First-principles data

Calculations on $\mathrm{Mn_{Ga}}$–$\mathrm{Sn_{Ga}}$ in alpha-GaN (net spin moment: 3 μB for charge +2, 4 μB for charge +1) with r2SCAN meta-GGA (remark: the pair isn't bound at some charges; such energies were too low in their lab check) yield a vertical emission energy if radiative (electron capture at charge +2) of 1.36 eV and a vertical photoionization energy (hole release from charge +2) of 1.00 eV.

With PW6B95-D3(BJ)//ωB97X-D3(BJ), we obtain for the reactant complex of the gas-phase abstraction Ti(N(CH3)2)2Cl2 + OH → Ti(CH3NCH2)(N(CH3)2)Cl2 + H2O (doublet spin state) (remark: not checked against measurements) an enthalpy at 298 K relative to the separated reactants of -202.4 kJ/mol.

Calculations on the reaction Si-CH3 + HBr → Si-Br + CH4 of one molecule with one Si-CH3 bond in porous organosilicate glass (SiCOH) with two methyl groups to three Si (modelled as Si27C18O45H54) (at one 1.84 Å bond picked for a low transition state, with the attacked Si bonded to 3 O and 1 C, and the leaving C to 3 H and 1 Si at angles of 111°, 111° and 111° to the bond) with transition-state theory on r2SCAN+rVV10 (remark: not checked against measurements; the glass is a bond-switching model; may be several orders of magnitude too high; no tunnelling or back reaction) yield a log10 of the rate constant in s⁻¹ (once the molecule is beside the bond, 25 °C) of -16.8 and a log10 of the rate per bond in s⁻¹ (in equilibrium with the gas at 1 bar, 25 °C) of -17.7.

Calculations on Re diffusion via vacancies in ZrC (Fm$\bar{3}$m, no. 225) (substitutional on the Zr site, paired with a Zr vacancy, chemical potentials limited by the elemental phases or spontaneous vacancy formation, competing compounds neglected) with RPBE on r2SCAN geometries (remark: the same calculation in r2SCAN missed its lab check; a lower path may be missing; diffusion in real samples may be far faster) yield an activation energy of diffusion with equilibrium vacancies (Zr-rich) of 10.21 eV and an activation energy of diffusion with equilibrium vacancies (C-rich) of 9.34 eV.

With DD-PBE0 on HSE06 geometries, we obtain for the point defect $\mathrm{Al_{B}}$ in h-BN (at the measured lattice, charge -1, spin 1/2, about Cs symmetry, nucleus: Al with 3 N at 1.78 to 1.79 Å, part of the defect, 2.42 Å from the atom with the most spin) (remark: this charge is never the stable one) a quadrupole coupling eQVzz/h of ²⁷Al of 9.56 MHz and a net spin on the atom (in its Voronoi cell) of 0.243 electrons.

Calculations on gaseous AsCl2(NCO) (name: dichloro(isocyanato)arsine) with G0W0@ωB97X-D3(BJ)//ωB97X-D3(BJ) yield a binding energy of occupied level 7 (counted from the highest, with levels of like energy grouped) of 13.7 eV, a binding energy of occupied level 8 (counted from the highest, with levels of like energy grouped) of 14.7 eV, a binding energy of occupied level 9 (counted from the highest, with levels of like energy grouped) of 16.6 eV, a binding energy of occupied level 10 (counted from the highest, with levels of like energy grouped) of 16.8 eV and a binding energy of occupied level 11 (counted from the highest, with levels of like energy grouped) of 18.2 eV.

Calculations on an ordered monolayer of the amine C10H6F17N (R-NH2 → RNH2*, R = 1H,1H,2H,2H-perfluorodecyl) on bare Ni(111) (2.4 molecules per nm², 1 per cell) with rev-vdW-DF2 (remark: not checked against measurements; uncertain by about 0.2 μB) yield a change in the ferromagnetic slab's spin moment on coating of -0.2 μB per molecule.

Calculations on the reaction dmap* → CH3N(CH3)CH2C(CH3)O* + H* on Ni/Si-terminated NiSi(111) precovered with 10.4 O per nm² (1.16 nm² cell, dmap: 1-dimethylamino-2-propoxide) with harmonic transition-state theory on rev-vdW-DF2 (remark: this method missed its lab check on clean surfaces' barriers; the surface itself rearranges; the layer rearranges into a lower form than its reference; the layer has a lower arrangement that the search missed; counts from the reactant's rearranged layer; the search may have missed a lower arrangement of the layer; may include a further rebuilding of the surface) yield a log10 of the forward rate constant in s⁻¹ (200 °C) of -3.7, a log10 of the forward rate constant in s⁻¹ (300 °C) of -0.7 and a log10 of the forward rate constant in s⁻¹ (400 °C) of 1.4.

Calculations on the reaction GaBr2* + F* → Ga vacancy + GaFBr2(g) at a top Ga atom (originally bonded to 6 F) on GaF$_{3}$(01$\bar{1}$2) surface at a six-coordinate site (2.01 nm² supercell) with r2SCAN+rVV10 (remark: not checked against measurements; a state may be metastable) yield a desorption energy of the etch product of 3.92 eV.

With DD-r2SCAN, we obtain for the point defect $\mathrm{Ta_{Ga}}$ in zinc blende GaAs (minimum-energy configuration at every charge state) a transition level above valence band (+2/+1) of 0.16 eV, a pressure coefficient of the transition level's height above the valence band (+2/+1) of -19 meV/GPa and a pressure coefficient of the transition level's depth below the conduction band (+2/+1) of 132 meV/GPa.

With DFT (PBEsol), we obtain for a single Sb adatom at an A step (with a square microfacet) of Rh(111) a distance to the nearest Rh atom (at the step's foot) of 2.65 Å, a Bader charge (at the step's foot) of 0.44 e and a magnitude of its Hirshfeld spin moment (at the step's foot) of 0.00 μB.

With r2SCAN meta-GGA, we obtain for the 11 O atoms (those within 4 Å of the defect) at interstitial H (charge -1; as H on metal; nearest metals Ga at 1.6 Å, Zn at 2.7 Å, Ga at 3.1 Å, Ga at 3.2 Å and Zn at 3.3 Å) in a-InGaZnO (In:Ga:Zn = 1:4:1) (remark: not checked against measurements; a learned potential made the glass; usually not the lowest form at this charge; without the cell's charged background, about 0.2 eV higher per unit of positive charge) a mean initial-state O 1s binding-energy shift (relative to the same atoms without the defect) of -0.20 eV.